Calculations on B2 N1 P1 (space group P-4m2, No. 115) with AM05 yield a mean atomic volume of 9 A^3/atom.

With DFT (PBEsol), we obtain for Cu1 Hf1 Mn1 Rh1 (space group F-43m, No. 216) (remark: without LO-TO splitting) a highest-frequency Γ mode without LO–TO splitting of 193 cm⁻¹.

Calculations on Mn2FeIn (space group F-43m) (on the lattice of Mn2FeAl) with DFT-LDA yield a magnetic moment of 1.6 μB per atom.

Calculations on delafossite YCuO2 (space group R-3m) (-2% uniaxial strain along [11-20]) with r2SCAN meta-GGA yield a calculated smallest direct gap of 2.945 eV.

Calculations on B1 Br3 (space group P6₃/m, No. 176) with DFT-LDA yield a calculated smallest direct gap of 3.904 eV.

Calculations on Cu8 Rh1 (space group I4/mmm, No. 139) with r2SCAN meta-GGA (remark: without LO-TO splitting) yield a highest-frequency Γ mode without LO–TO splitting of 240 cm⁻¹.

Calculations on Ag1 Cu2 O4 Sb1 (space group I-42m, No. 121) with SevenNet-l3i5 (machine-learned potential) (remark: doubtful: it relaxed to a cell whose proportions differ from the given one's by over 8%; without LO-TO splitting) yield a highest-frequency Γ mode without LO–TO splitting of 521 cm⁻¹.

Calculations on MgCd3SeSTe2 (space group Pm) with r2SCAN meta-GGA yield an a-axis lattice constant of 7.616 Å, a b-axis lattice constant of 4.433 Å, a length of lattice vector c of 7.623 Å, a theoretical density of 4.966 g/cc, an average nearest-neighbour interatomic distance of 2.630 Å and a conventional unit-cell parameter β of 109.0 °.